Crystal, Space group, Case, Method, Remark, Result
CHCHCHC adsorbed on Rh(211), -, -, rev-vdW-DF2, -, "Bader charge on the adsorbate (net) -0.51 e; work-function difference between the surface with and without the adsorbate, one adsorbate per 1.07 nm² -0.43 eV; upper end of the adsorbate's harmonic vibrational spectrum 3025 cm^-1"
bare W(110), -, "Cl atom (in Cl2HSi; bonded to Si, and to W of the surface) of reacted SiHCl3 (split into Cl2HSi (on W) and Cl (on W)), coverage 0.88 per nm²", r²SCAN ΔSCF on r²SCAN+rVV10 geometries, "its lab check passed, but had no case like this; other products may be lower", Cl 2p3/2 core-level binding energy relative to EF (calibrated against one experimental peak) 198.70 eV
CaPd2Si2, I4/mmm, r2SCAN structure, LAK + Boltzmann transport with a constant mean free path, the same calculation in r2SCAN missed its lab check, apparent Hall density at T = 295 K based on the magnitude of the average RH 12.5 ×10²² cm⁻³; Hall mobility per nanometre of carrier mean free path (T = 295 K) 0.447 cm2/V·s
"AlMeCl2 adsorbed on bare Si(100), with buckled dimers (p(2×2))", -, "coverage 0.85 per nm², intact", HSE06-D3//r²SCAN+rVV10, "the same calculation in r2SCAN+rVV10 missed its lab check; counts from the monomer, though the vapour can be largely dimers; at best metastable, as a reacted form is lower in r2SCAN+rVV10", "adsorption energy, negative when adsorption is favourable -2.31 eV"
clean Ru(0001) surface, -, "surface Ru atom (bonded to 9 Ru, and to Cl of the adsorbate; level with the adsorbate-free surface's top heavy atom; one of 6 alike) beside the adsorbed product of the step MoO2Cl* → MoO2* + Cl* (earlier: MoO2Cl2 dissociates at its bond to Cl), coverage 0.99 per nm²", r²SCAN on r²SCAN+rVV10 geometries, the product may have lower forms, "ground-state partial charge on Ru from Bader analysis 0.09 e; Bader charge on core-ionised Ru, counting the hole's positive charge -0.20 e; initial-state ΔBE(Ru 3d5/2) range across like atoms (max − min) 0.06 eV"
a-SiO2 surface at a coverage of 4.1 OH/nm², -, "band of the O-H stretch of hydrogen-bonded OH bonded to Si (the higher in wavenumber of 2 such; one mode per cell) at the reacting site after the step O-H* + O-Hf(C5H5)(NMe2)2* → (O)2Hf(C5H5)(NMe2)* + HNMe2 (earlier: HfCp(NMe2)3 binds at O-H and loses NMe2 as HNMe2), 1.5 nm² cell", r²SCAN+rVV10, "one small patch, and a learned potential made the glass; the product may have lower forms", mean internuclear distance r of the bonds taking part in the stretch 0.983 Å; Cartesian interatomic force constant along the bond 38.7 eV/Å²; hydrogen-bonded H···O separation 1.66 Å
isolated neutral N–Ni atom pair, -, "lowest electronic state found, head-on collision, by centre-of-mass energy", scalar-relativistic CCSD(T), not checked against measurements, apsis of the collision at 1000 eV 0.3646 Å; apsis of the collision at 3000 eV 0.226 Å
reaction IrH(PF3)4(g) + 1/2 Si2H6(g) → IrSi(s) + 4 PF3(g) + 2 H2(g), -, -, r²SCAN+rVV10//rev-vdW-DF2, "this method missed its lab check, putting depositions too far uphill", "ΔE_rxn (electronic) 1.36 eV; ΔG_rxn (200 °C, each gas at 1 bar) -2.04 eV; ΔG_rxn (300 °C, each gas at 1 bar) -2.67 eV; ΔG_rxn (400 °C, each gas at 1 bar) -3.30 eV"
process CH3C(O)OOH + SiH(OH)(GeH3)2 → CH3COOH + Si(OH)2(GeH3)2 in the aqueous phase, -, "undissociated molecules at 1 mol/L in pure water, no explicit solvent", ωB97M-V/SMD//B3LYP-D4, checked against only a few measurements, reaction Gibbs energy ΔrG at 25 °C -437.0 kJ mol⁻¹; electronic reaction energy -444.4 kJ mol⁻¹
clean amorphous InGaZnO4, -, "O atom (in HO2; bonded to O, and to Zn of the surface; accepting an H bond from O) of reacted H2O2 (split into HO2 (on Zn) and H (on O)), coverage 0.86 per nm²", r²SCAN on r²SCAN+rVV10 geometries, "one small patch, and a learned potential made the glass; other products may be lower; less sure, as electrons probably drifted into a level that the hole pulls down", "Bader charge on core-ionised O, counting the hole's positive charge -0.32 e; extra electrons in the adsorbate's Bader volumes with the core hole relative to the ground state (overestimate of charge transfer) 0.44"
"SiH3Cl* → SiH2Cl* + H* on F-precovered, Si-terminated tetragonal MoSi2(112) (14.5 F/nm²)", -, 1.24 nm² cell, r²SCAN+rVV10//rev-vdW-DF2, "the same calculation in rev-vdW-DF2 missed its lab check on clean surfaces' barriers; the layer has a lower arrangement that the search missed; the surface itself rearranges; the layer rearranges into a higher form than its reference, and a lower one may exist; may include a further rebuilding of the surface; it binds differently on the clean surface", "ETS(covered) − ETS(clean), both relative to the gas phase 0.91 eV"
zinc-blende SiGe, -, "argon interstitial defect, an ordered alloy, in the lowest form on its migration path", HSE, not checked against measurements, "one third of the trace of the isotropic elastic dipole tensor, Tr(P)/3, in the 0 charge state (positive if the defect expands the lattice) 13.9 eV"
gaseous SbH2(NHMe), -, name: dihydrido(methylamido)antimony, r²SCAN-D4//ωB97X-D3(BJ), not checked against measurements; the ion is at best metastable, adiabatic electron affinity (EA_a) -0.15 eV; anion VDE 0.77 eV
clean Mo(110) surface, -, "reaction Ru(EtCp)2 → C14H17Ru* + H* (by C-H scission; Ru(EtCp)2 = bis(ethylcyclopentadienyl)ruthenium) at a full inhibitor layer of aniline (bound by aniline → C6H6N* + ½ H2; 2.6 per nm²), 1.54 nm² cell", optB88-vdW//r²SCAN+rVV10, not checked against measurements; an unconfirmed saddle, "transition-state level, with the zero of energy at the separated reactants 1.74 eV; activation barrier from the adsorbed state 2.63 eV; inhibitor-induced shift in transition-state energy (inhibited minus uninhibited surface, each at its best site) 4.22 eV"
the gas-phase dissociative electron attachment e⁻ + As(iPr)Cl2 → As(iPr)Cl + Cl⁻, -, -, PBE0-D3(BJ)//ωB97X-D3(BJ), not checked against measurements, thermochemical onset at 0 K -0.18 eV
"Hf0.5Zr0.5O2:Ca (Pca2₁, 3.12% cation-site substitution, 1.56% of O sites vacant for charge balance)", -, "(111) film at +2% biaxial strain, one quasi-random Zr16Hf15CaO63 cell, uniform polarization reversal with oxygen crossing the cation planes, through Pbcm", r²SCAN+rVV10, this method missed its lab check; real films switch at far lower fields, "intrinsic coercive field from the maximum slope of the switching path, forward 18.1 MV/cm; backward-switching intrinsic Ec, from the steepest gradient of the energy–polarization path 16.6 MV/cm"
amorphous HfO2 capacitor with TiN(001) electrodes and 5.2 excess O atoms per nm², -, N atom (bonded to 5 Ti at 2.04 to 2.17 Å; in the electrode's outer plane) in a stack, LAK ΔSCF on r²SCAN geometries, "atoms' shifts narrowly missed their lab check; one small model of the interface; the stack has a lower, rebuilt form", "N 1s core-level binding energy referenced to EF and calibrated against one experimental peak 396.30 eV; EB(N 1s) − mean EB(N 1s, electrode interior) -0.94 eV"
intermediate in the aqueous cleavage of the Ga-O bond of Ga(OH)F(H2O)-OGa(OH)2(H2O) (a cluster model of Ga2O3) by HF with H3O⁺, -, "3 further explicit waters, etchant at 1 mol/L, its parts already together, a path on which the metal first binds the new group; at this point: with the bond whole and a new group other than water on the metal", B3LYP-D4/C-PCM, -, Ga–O_LG distance (LG: leaving group) 1.970 Å
"clean (010) face of orthorhombic NiSi (Pnma, shortest axis b)", -, "C atom (bonded to 3 H and C; one of 2 alike) of intact adsorbed HNEt2, coverage 0.89 per nm²", r²SCAN on r²SCAN+rVV10 geometries, "the thin slab distorts; the surface is metastable, as it has a lower form; the hole is probably overscreened in this small cell", "Bader charge on core-ionised C, counting the hole's positive charge -1.10 e; extra electrons in the adsorbate's Bader volumes with the core hole relative to the ground state (overestimate of charge transfer) 0.33"
amorphous oxide with a metal composition of In:Ga:Zn = 1:3:2, -, "O vacancy holding two H (charge +1; as one H on metal and a hydroxyl; the missing O was bonded to 2 Ga and 2 Zn; nearest metals Zn at 1.7 Å, Ga at 1.9 Å, Ga at 2.3 Å, Zn at 2.5 Å and Ga at 3.4 Å)", HSE, not checked against measurements; a learned potential made the glass; it may ionize in a larger cell, excess energy over the mean of the next higher and next lower charge states (positive means never the ground state) 1.38 eV
O on B's site beside an adatom of H in free-standing monolayer h-BN, -, -, dielectric-dependent range-separated hybrid r²SCAN, the conduction band edge is a weakly bound state; such values missed their lab check, E_CBM - E(−2/−1) -0.14 eV
intermediate in the aqueous cleavage of the Si-Si bond of SiH(SiH3)2-SiH3 (a cluster model of silicon) by two HF, -, "3 further explicit waters, etchant at 1 mol/L, its parts already together, associative path; at this point: adduct", ωB97M-V/SMD//B3LYP-D4, -, Wiberg index of the scissile Si–Si bond to the leaving group 0.96; central Si atomic charge (IAO) 0.38 e; IAO charge on the leaving Si 0.36 e; Wiberg index of the Si–F bond just formed 0.36
bare C54-TiSi2(001), -, "inhibitor layer of acetylacetone (enol) (bound by Hacac → C5H7O2* + H*), 1.57 nm² cell", r²SCAN+rVV10, this method missed its lab check on layers' densities and losses; the slab has a lower form, "differential adsorption reaction energy per molecule, 0 → 0.6 molecules/nm² (negative = exothermic) -3.00 eV; differential adsorption reaction energy per molecule, 0.6 → 1.3 molecules/nm² (negative = exothermic) -3.02 eV; differential adsorption reaction energy per molecule, 1.3 → 1.9 molecules/nm² (negative = exothermic) -2.67 eV; differential adsorption reaction energy per molecule, 1.9 → 2.6 molecules/nm² (negative = exothermic) -2.81 eV; differential adsorption reaction energy per molecule, 2.6 → 3.2 molecules/nm² (negative = exothermic) 0.05 eV"
joint attack of aqueous HF and H3O⁺ on cluster-modeled low-k organosilicate (Si(CH3)(OH)2-OSiH3) with Si-O bond rupture, -, "3 further explicit waters, etchant at 1 mol/L, its parts already together, associative path", ωB97M-V/C-PCM//B3LYP-D4, this method missed its lab check, "ΔG‡(25 °C, largest rise from reactants or any earlier minimum) 60.5 kJ mol⁻¹; log₁₀(k_TST/s⁻¹) per bond (25 °C, [preassociated etchant] = 1 M) 2.2"